Computed values

[r2SCAN] tetragonal NbRh₆Sn (P4/mmm, #123): average Bader charge of Nb = 1.54 e, average Bader charge of Rh = -0.40 e, average Bader charge of Sn = 0.87 e
[r2SCAN] KMnHfS3 (Cmcm): minimum Mn–S interatomic distance = 2.32 angstrom, minimum Hf–S interatomic distance = 2.61 angstrom, minimum K–S interatomic distance = 3.18 angstrom
[r2SCAN] hexagonal Nb₄GeC₃ (P6₃/mmc, #194): EFG tensor eigenvalue V_zz for Ge = -17.2 ×10²¹ V/m², EFG asymmetry parameter η at the Ge site = 0.00, Ge quadrupolar coupling magnitude = 81.4 MHz, frequency of the uppermost Ge NQR line = 13.6 MHz
[r2SCAN+U+rVV10] rhombohedral CsRbV₂Cl₈ (R-3, #148): effective density of states in the valence band at 300 K = 8.4e+20 cm⁻³, energy offset ΔE to the next same-spin valence band = 0.00 eV, energy offset to the valence-band maximum of the other spin channel = 1.75 eV
[r2SCAN] Rb2WO4 (C2/m): single-crystal elastic constant C44 = 6.2 GPa, single-crystal elastic constant C55 = 5.9 GPa, single-crystal elastic constant C66 = 8.9 GPa, single-crystal elastic constant C15 = 0.9 GPa, single-crystal elastic constant C25 = 2.0 GPa, single-crystal elastic constant C35 = 2.4 GPa
[r2SCAN] trigonal Pt₂Ag (P-3m1, #164): shortest Ag–Ag distance = 2.77 angstrom, shortest Pt–Pt distance = 2.77 angstrom
[r2SCAN] LaPtGa2Al4 (P4/mmm): G = 63.4 GPa, Young's modulus = 157 GPa, Poisson's ratio = 0.24, mass density = 6.39 g/cc, bulk modulus = 101 GPa, universal elastic anisotropy (A_U) = 0.14
[r2SCAN] monoclinic Ba₆IrAg₃ (P2₁/c, #14): average atomic basin volume of barium from Bader analysis = 37.3 Å3, average atomic basin volume of iridium from Bader analysis = 42.9 Å3, average atomic basin volume of silver from Bader analysis = 50.7 Å3
[r2SCAN] Cu4GaGe (Cmcm): formation energy per atom = 0.00 eV atom⁻¹
[r2SCAN] orthorhombic WMo₂Fe (Cmmm, #65): C_abs/V of a small sphere in water (400–700 nm) = 10 μm²/μm³, C_abs/V of a small sphere in water (700–1350 nm) = 3.7 μm²/μm³
[r2SCAN] orthorhombic La₂CeCuS₅ (Cmc2₁, #36): site-projected magnetic moment of Ce = 0.93 μB
[r2SCAN] orthorhombic WCr₂B₄ (Immm, #71): calculated fundamental gap including spin–orbit effects = 0.00 eV